Simulation summary

Within optB88-vdW//rev-vdW-DF2, NH2NH adsorbed on Ru(10-15) precovered with p-cymene at 0.6 molecules per nm² (1.69 nm² cell, cymene: p-cymene) (remark: the same calculation in rev-vdW-DF2 missed its lab check on clean surfaces; the search may have missed a lower arrangement of the layer) is found to have a formation energy (against NH3(g) and H2(g)) of 0.30 eV.

wurtzite GaN with Ca on 8.33% of the cation sites and Hf on 8.33% of the cation sites ((0001) film at +2% biaxial strain, one quasi-random Ga40Ca4Hf4N48 cell, lowest unconstrained path found for polarization reversal in 48 formula units) was studied in HSE06 on r²SCAN+rVV10 geometries, where its calculated band gap (at the transition state) equals 2.7 eV.

Within r2SCAN meta-GGA, a V_S-H_i pair in zinc blende ZnS (F-43m, #216) (charge -1, atom: S with 4 Zn at 2.31 to 2.69 Å, 3.6 Å from the defect) (remark: the vacancy's electrons may be shared out unevenly) is found to have a Bader charge of S (ground state) of -0.94 e and a change in the Bader charge of S (from the perfect crystal) of 0.00 e.

Within r²SCAN+rVV10, the band of the C-C stretch of CH bonded to two C and Mo (mixed with the bend of CH bonded to two C and Mo; bend of CH bonded to two C and two Mo; the 3rd highest in wavenumber of 3 such; one mode per cell) at the reacting site after the step aniline → NHPh* + H* (aniline dissociates at a bond to H) on clean Mo(110) surface (1.1 nm² cell) (remark: the product may have lower forms) is found to have a mean length of the stretching bonds of 1.442 Å, a Cartesian force constant between the bond's two atoms (along the bond) of 24.9 eV/Å² and a share of the named motion in the band of 36 %.

Within r²SCAN with HSE06 band edges, Hf_Mg in MgZn7Se8 (F-43m, #216) (an ordered alloy) (remark: a further charge may be stable) is found to have a highest stable charge of 2 e and a lowest stable charge of 0.00 e.

Within HSE06 hybrid DFT, Tc on In's site in zinc-blende InP (F-43m) (in its lowest form at each charge) (remark: a charge isn't stable at this strain) is found to have a transition level above the valence band top at a hydrostatic volume change of -1.5% (+2/+1) of -0.011 eV, a transition level above the valence band top at -2% biaxial strain in the (001) plane (+2/+1) of -0.084 eV, a transition level above the valence band top at +2% biaxial strain in the (001) plane (+2/+1) of -0.057 eV and a transition level above the valence band top at -1% strain under uniaxial stress along [110] (+2/+1) of -0.039 eV.

gaseous NbF2 (name: niobium difluoride) was studied in G0W0@ωB97X-D3(BJ)//ωB97X-D3(BJ) (remark: not checked against measurements), where its binding energy of occupied level 1 (counted from the highest, with levels of like energy grouped) equals 8.3 eV, its binding energy of occupied level 2 (counted from the highest, with levels of like energy grouped) equals 9.0 eV, its binding energy of occupied level 3 (counted from the highest, with levels of like energy grouped) equals 14.7 eV, its binding energy of occupied level 4 (counted from the highest, with levels of like energy grouped) equals 15.3 eV, its binding energy of occupied level 5 (counted from the highest, with levels of like energy grouped) equals 16.5 eV and its binding energy of occupied level 6 (counted from the highest, with levels of like energy grouped) equals 34.8 eV.

An O atom (bonded to 2 In and 2 Ga at 1.90 to 2.34 Å) in amorphous InGaO_x (In/Ga = 1/1) (defect-free, quenched sample 6) was studied in r²SCAN with semicore states (remark: such values missed their lab check; a learned potential made the glass), where its quadrupole coupling C_Q of ¹⁷O equals 4.51 MHz.

monolayer GaSe-type InS on a polar monolayer of α-In2Se3-type In2S3 (1×1 on 1×1 cells, the polar layer strained to fit, the polar layer's dipole away from GaSe-type InS, which lies on its sixfold side) was studied in HSE06 on r²SCAN+rVV10 geometries (remark: not checked against measurements), where its calculated band gap equals 1.3 eV.

Within DD-r²SCAN, As_O in monoclinic ZrO2 (P2_1/c, #14) (on the O site with 3 Zr neighbours at a mean 2.09 Å, net spin 1 μB at charge +6 and 0 μB at charge +5, in a metastable form at charge +6) (remark: it has rearranged away from the named sites; one charge is never the lowest (negative U); an unsure charge correction; such values missed their lab check) is found to have an emission width at 0 K (electron capture at charge +6) of 0.63 eV.

an O vacancy with added 2 H near the interface of HfO2 on Si(001) (6.5 Å into the amorphous HfO2 from interface 1, the upper (001) face of Si against HfO2) was studied in r2SCAN meta-GGA (remark: one site in one model; a lower structure may be missing; not checked against measurements), where its binding energy (positive if bound) relative to 2 separate atoms of interstitial H 6.9 Å into the amorphous HfO2 (Fermi level at the VBM of Si) equals 0.05 eV and its binding energy (positive if bound) relative to 2 separate atoms of interstitial H 6.9 Å into the amorphous HfO2 (Fermi level at mid-gap of Si) equals 0.81 eV.

Within PBEsol ΔSCF on r²SCAN+rVV10 geometries, a Cl atom (bonded to Si, and to Al of the surface) of intact adsorbed SiH2Cl2 on bare amorphous Al2O3 (coverage 0.90 per nm²) (remark: its lab check passed, but had no case like this; one small patch, and a learned potential made the glass; at best metastable, as a reacted form is lower) is found to have a core-level Cl 2p3/2 binding energy (from the vacuum level of the adsorbate-free surface, calibrated to one measured line) of 206.71 eV.

Within LAK on r²SCAN geometries, an O atom (bonded to 4 Zn at 1.91 to 2.03 Å) in amorphous InZnO_x (In/Zn = 1/5) (defect-free, quenched sample 6) (remark: such values missed their lab check; a learned potential made the glass) is found to have a quadrupole coupling C_Q of ¹⁷O of 2.08 MHz.

Within B3LYP-D4/C-PCM with 12 explicit outer waters, aqueous [As(H2PO4)2(OH)4]⁻ (octahedral, singlet, ligand bound by 2 phosphoryl O, protonated at phosphoryl O ×4; ligand, in any protonation state: phosphate) is found to have a mean bond length from As to the ligand's phosphoryl O of 1.898 Å, a mean bond length from As to hydroxide of 1.824 Å, a number of hydrogen bonds donated to the outer waters of 5 and a number of hydrogen bonds accepted from the outer waters of 6.

The recoil ejection of Al from the surface of clean Al(100) surface (kick along the outward normal to the Al atom, which has 12 Al-Al bonds to the surface and lies 2.03 Å below the highest atom, 1.27 nm² cell at 0 K, one trajectory after a recoil of 12.36 eV) was studied in r²SCAN molecular dynamics, where its force pulling the Al back (at 51.96 fs) equals 1.16 eV/Å, its force pulling the Al back (at 60.12 fs) equals 1.18 eV/Å, its force pulling the Al back (at 70.64 fs) equals 1.09 eV/Å, its force pulling the Al back (at 80.14 fs) equals 1.00 eV/Å, its force pulling the Al back (at 92.55 fs) equals 0.87 eV/Å and its force pulling the Al back (at 106.24 fs) equals 0.71 eV/Å.

Within HSE06 ΔSCF on r²SCAN+rVV10 geometries, a C atom (in CO; bonded to O, and to 2 Si of the surface) of reacted CO (inserted into a surface Si-Si bond) on adsorbate-free Si(111) (2×2) surface with adatoms and rest atoms (coverage 0.65 per nm²) (remark: the real surface's full reconstruction is left out; other products may be lower; less sure, as electrons probably drifted into a level that the hole pulls down) is found to have a core-level C 1s binding energy (from the vacuum level of the adsorbate-free surface, calibrated to one measured line) of 290.61 eV.

Within HSE06 hybrid DFT, Si on C's site near the interface of nitrided SiO2 on the polar faces of 4H-SiC (0.4 Å into the 4H-SiC from interface 2, the C face, (000-1), of 4H-SiC against nitrided SiO2, at a site bonded to 1 O + 3 Si) (remark: one site in one model; a charge may be bound only by the small cell; this method missed its lab check) is found to have an isotropic Si-29 hyperfine coupling of the atom with the most spin (charge state -1) of -179.9 MHz.

Within r²SCAN ΔSCF on r²SCAN+rVV10 geometries, a C atom (in C5H12CuNO; bonded to 3 H and C) of the adsorbed product of the step O-H* + Cu(dmap)2 → O-Cu(dmap)* + Hdmap (dmap = 1-dimethylamino-2-propoxo) on (101)-oriented α-cristobalite SiO2 with a single-silanol surface concentration of 4.9 × 10¹⁴ cm⁻² (coverage 0.61 per nm²) (remark: not checked against measurements; the product may have lower forms) is found to have a core-level C 1s binding-energy shift (relative to C bonded to 4 H in gaseous CH4) of 0.07 eV, an initial-state part of the C 1s shift (relative to C bonded to 4 H in gaseous CH4) of 1.35 eV and a final-state (screening) part of the C 1s shift (relative to C bonded to 4 H in gaseous CH4) of -1.28 eV.

Within r²SCAN ΔSCF on r²SCAN+rVV10 geometries, a Cl atom (in Cl3Ti; bonded to Ti; accepting an H bond from O) of the adsorbed product of the step O-H* + TiCl4 → O-TiCl3* + HCl on hydroxylated (010) face of beta-Ga2O3 bearing 5.8 terminal and 5.8 bridging OH groups per square nanometer (coverage 0.73 per nm²) (remark: its lab check passed, but had no case like this; the product may have lower forms) is found to have a core-level Cl 2p3/2 binding energy (from the vacuum level of the adsorbate-free surface, calibrated to one measured line) of 204.00 eV.

An O atom (bonded to 2 In, 1 Ga and 1 Zn; 3.07 Å from the defect) at an O vacancy with one H 2.1 Å away (charge -1; as H on metal; the missing O was bonded to 3 In; the metals nearest to the vacant site are In at 1.8 Å, In at 2.1 Å, In at 2.5 Å, In at 3.7 Å and In at 3.7 Å) in amorphous In-Ga-Zn oxide (In:Ga:Zn = 3:1:2) was studied in r2SCAN meta-GGA (remark: not checked against measurements; a learned potential made the glass; the structure isn't a minimum in HSE06; it may ionize in a larger cell; metals trap two of the electrons, and in HSE06 such forms are almost never as stable as charge +1; without the cell's charged background, about 0.2 eV higher per unit of positive charge; with the core hole its sign may differ), where its initial-state O 1s binding-energy shift (relative to its element's mean in the defect-free film) equals 0.01 eV and its initial-state O 1s binding-energy shift (relative to the same atom without the defect) equals -0.02 eV.

An In atom (in C2H6In; bonded to 2 C, and to O of the surface) of the adsorbed product of the step O-H* + InMe3 → O-InMe2* + CH4 on OH/H-terminated Si0.5Ge0.5(100) (OH on Si and H on Ge of each dimer, alternating sides along the row) (coverage 0.82 per nm²) was studied in HSE06 ΔSCF on r²SCAN+rVV10 geometries (remark: not checked against measurements; one random arrangement of the alloy; the product may have lower forms), where its core-level In 3d5/2 binding-energy shift (relative to In bonded to 3 C in gaseous InMe3) equals -0.91 eV.

Within HSE06 on r²SCAN geometries, an O atom (bonded to 1 In and 2 Ga; 2.76 Å from the defect) at an O vacancy (charge 0; the missing O was bonded to 3 Ga; nearest metals Ga at 1.5 Å, Ga at 1.6 Å, Ga at 2.3 Å, In at 3.5 Å and Ga at 3.7 Å) in amorphous InGaO_x (In/Ga = 1/5) (remark: such values missed their lab check; a learned potential made the glass) is found to have a quadrupole coupling C_Q of ¹⁷O of 5.42 MHz.

Within r²SCAN+rVV10//rev-vdW-DF2, the reaction O2* → 2 O* on Al-terminated NiAl(100) (remark: not checked against measurements) is found to have a reaction energy (each species adsorbed separately) of -4.73 eV.

Within r2SCAN meta-GGA, 1L AgBiP2Se6 (CuInP2S6 prototype) (relaxed from a polar start, dipole pointing up) (remark: not checked against measurements; it has no polar well) is found to have a valence band maximum relative to the vacuum above of -5.804 eV and a conduction band minimum relative to the vacuum above of -3.968 eV.

Within HSE06 hybrid DFT, N_B in BN (F-43m, #216) (net spin 0 μB at charge +2 and 1 μB at charge +1) is found to have a transition level above valence band (+2/+1) of 1.46 eV and a transition level below conduction band (+2/+1) of 4.33 eV.

Within RPBE//rev-vdW-DF2, the reaction SiH3Cl* → SiH2Cl* + H* on Si-terminated TaSi2(10-12) precovered with 7.9 CH3O per nm² (1.53 nm² cell) (remark: the layer has a lower arrangement that the search missed; the saddle has no imaginary mode on a rigid slab; the surface itself rearranges; the search may have missed a lower arrangement of the layer; may include a further rebuilding of the surface; any barrier to entering the layer is left out; the saddle is mainly another motion than the bond's breaking) is found to have an energy of the transition state relative to the gas-phase reactant of 1.09 eV.

the CH3Cl–MoSi2(110) adsorption system (tetragonal substrate, molybdenum/silicon surface termination) was studied in r²SCAN+rVV10//rev-vdW-DF2 (remark: the same calculation in rev-vdW-DF2 missed its lab check), where its adsorption energy (negative if bound) equals -0.79 eV and its formation energy (against CH4(g), HCl(g) and H2(g)) equals 0.16 eV.

a regular Al-O bond near the o-HfO2(100)/a-Al2O3 interface (1.1 Å into the amorphous Al2O3 from interface 1, total charge 0, reaction: Al-O + H2 → Al-H + H-O) was studied in r2SCAN meta-GGA (remark: one path at one site in one model; may include a change elsewhere in the stack; not checked against measurements), where its forward barrier equals 0.66 eV, its reverse barrier equals 0.43 eV and its reaction energy (final less initial state) equals 0.23 eV.

Within r2SCAN meta-GGA, an O atom (bonded to 2 In and 2 Zn; 2.85 Å from the defect) at an O vacancy (charge 0; the missing O was bonded to 3 In and 2 Zn; nearest metals Zn at 1.6 Å, In at 1.9 Å, In at 2.4 Å, Zn at 2.4 Å and In at 2.7 Å) in amorphous InZnO_x (In/Zn = 1/2) (remark: not checked against measurements; a learned potential made the glass; includes a lasting rearrangement of the glass; with the core hole its sign may differ) is found to have an initial-state O 1s binding-energy shift (relative to its element's mean in the defect-free film) of -0.03 eV and an initial-state O 1s binding-energy shift (relative to the same atom without the defect) of -0.01 eV.

An Al_Hf-Nb_Hf pair in monoclinic HfO2 (P2_1/c, #14) (charge 0, atom: Nb with 7 O at 1.93 to 2.31 Å, part of the defect) was studied in r²SCAN ΔSCF (remark: such values missed their lab check, which had only other elements), where its core-level Nb 3d binding-energy shift (relative to Nb on Hf's site at charge +1) equals -0.45 eV, its initial-state part of the Nb 3d shift (relative to Nb on Hf's site at charge +1) equals -0.47 eV and its final-state (screening) part of the Nb 3d shift (relative to Nb on Hf's site at charge +1) equals 0.02 eV.

diffusion of the pair of substitutional Cl and a vacancy on Si sites along the (211) twin boundary in C11b WSi2 was studied in GGA-PBEsol (remark: not checked against measurements), where its migration barrier (along [1-20]) equals 2.17 eV, its migration barrier (along [21-5]) equals 2.17 eV and its migration barrier in the easiest direction minus the bulk's equals 0.81 eV.

Within r²SCAN+rVV10//rev-vdW-DF2, the reaction H2* → 2 H* on Al-terminated RuAl(100) precovered with 20.5 H per nm² (1.07 nm² cell) (remark: the same calculation in rev-vdW-DF2 missed its lab check on clean surfaces' barriers) is found to have an activation barrier from the adsorbed reactant of 1.63 eV, a reverse activation barrier from the separately adsorbed products of 1.12 eV, an energy of the transition state relative to the gas-phase reactant of 1.18 eV and an energy of the transition state less that on the clean surface, both relative to the gas of 0.38 eV.